Computed values

InGaZnO4 in a low-density amorphous state at 5.24 g/cm³, Ga atom (bonded to 4 O; 2.79 Å from the defect) at an O vacancy (charge +2; the missing O was bonded to 1 In, 1 Ga and 1 Zn; nearest metals In at 2.2 Å, Zn at 2.7 Å, Ga at 2.8 Å, Zn at 3.0 Å and Zn at 3.2 Å) | LAK on r²SCAN geometries (remark: such values missed their lab check; a learned potential made the glass) | ⁷¹Ga NMR quadrupolar coupling parameter C_Q: 29.3 MHz
amorphous In-Ga-O with In:Ga = 1:2, Ga atom (bonded to 4 O at 1.82 to 1.84 Å), defect-free quenched configuration #1 | LAK on r²SCAN geometries (remark: such values missed their lab check; a learned potential made the glass) | ⁷¹Ga NMR quadrupolar coupling parameter C_Q: -12.7 MHz
amorphous In-Ga oxide (In:Ga = 1:1), Ga atom (bonded to 4 O; 2.88 Å from the defect) at interstitial H (charge +1; as a hydroxyl; nearest metals In at 2.6 Å, In at 2.7 Å, Ga at 2.8 Å, In at 2.8 Å and Ga at 2.9 Å) | LAK on r²SCAN geometries (remark: such values missed their lab check; a learned potential made the glass; the sign means little, as η is near 1) | ⁷¹Ga NMR quadrupolar coupling parameter C_Q: 17.4 MHz
amorphous indium gallium zinc oxide with an atomic ratio of In:Ga:Zn = 2:1:1, Ga atom (bonded to 4 O at 1.78 to 1.88 Å), defect-free quenched configuration #5 | r²SCAN with semicore states (remark: such values missed their lab check; a learned potential made the glass) | ⁷¹Ga NMR quadrupolar coupling parameter C_Q: -19.7 MHz
amorphous indium gallium zinc oxide with an atomic ratio of In:Ga:Zn = 2:2:1, Ga atom (bonded to 4 O; 2.67 Å from the defect) at interstitial H (charge -1; as H on metal; nearest metals Zn at 1.6 Å, In at 2.1 Å, Ga at 2.7 Å, In at 2.8 Å and In at 3.3 Å) | LAK on r²SCAN geometries (remark: such values missed their lab check; a learned potential made the glass; usually not the lowest form at this charge; includes a lasting rearrangement of the glass; the sign means little, as η is near 1) | ⁷¹Ga NMR quadrupolar coupling parameter C_Q: -28.9 MHz
Ga2O3 in the amorphous state, Ga atom (with a share of the trapped electrons; neighbours O at 1.84, 1.89 and 1.94 Å; nearest metal Ga at 2.46 Å; 1.8 Å from the defect) at an O vacancy holding one H (charge -1; as H on metal; the missing O was bonded to 3 Ga; nearest metals Ga at 1.3 Å, Ga at 1.8 Å, Ga at 2.5 Å, Ga at 3.0 Å and Ga at 3.1 Å) | r²SCAN (remark: such values missed their lab check; a learned potential made the glass; metals trap two of the electrons, and in HSE06 such forms are almost never as stable as charge +1) | ⁷¹Ga NMR quadrupolar coupling parameter C_Q: -31.5 MHz | electric-field-gradient (EFG) asymmetry η: 0.19
amorphous In-Ga-Zn oxide (In:Ga:Zn = 1:3:2), Ga atom (with a share of the trapped electrons; neighbours O at 1.82, 1.86 and 1.90 Å; nearest metal In at 2.60 Å; 3.54 Å from the defect) at an O vacancy holding one H (charge -1; as H on metal; the missing O was bonded to 1 In, 1 Ga and 1 Zn; nearest metals Zn at 1.8 Å, In at 2.3 Å, Ga at 2.8 Å, Zn at 3.2 Å and Ga at 3.5 Å) | HSE06 on r²SCAN geometries (remark: such values missed their lab check; a learned potential made the glass; metals trap two of the electrons, and in HSE06 such forms are almost never as stable as charge +1; includes a lasting rearrangement of the glass; the sign means little, as η is near 1) | ⁷¹Ga NMR quadrupolar coupling parameter C_Q: 13.3 MHz | electric-field-gradient (EFG) asymmetry η: 0.96
amorphous Ga-Zn oxide (Ga:Zn = 2:1), Ga atom (bonded to 4 O; 2.89 Å from the defect) at interstitial H (charge -1; as H on metal; nearest metals Ga at 1.6 Å, Zn at 1.8 Å, Ga at 2.9 Å, Ga at 3.2 Å and Zn at 3.2 Å) | HSE06 on r²SCAN geometries (remark: such values missed their lab check; a learned potential made the glass; usually not the lowest form at this charge; includes a lasting rearrangement of the glass) | ⁷¹Ga NMR quadrupolar coupling parameter C_Q: -28.2 MHz